Calculated properties

compound, system, method, nuclear quadrupole coupling constant (NQCC) of gallium-69 [MHz], EFG asymmetry parameter η, net unpaired spin inside the atomic Voronoi polyhedron [electrons], PAW-sphere s spin population of the atom [electrons], p contribution to the site's PAW-sphere spin magnetisation [electrons], d-orbital spin population in the atom's PAW sphere [electrons]
wurtzite GaN, "Au on the Ga site, charge +1, spin 3/2, about C3v symmetry, nucleus: Ga with 4 N at 1.94 to 1.96 Å, 3.23 Å from the atom with the most spin, mean of 3 alike", DFT-HSE06, 11.6, 0.11, 0.002, -0.003, -0.002, 0.006